First-principles data

| Formula | Symmetry | Functional | Enthalpy of mixing ΔH_mix from the P63mc end members GaAs and GaSb [meV atom⁻¹] |
|---|---|---|---|
| Ga₄SbAs₃ | Cm, No. 8 | optPBE-vdW | 24.20 |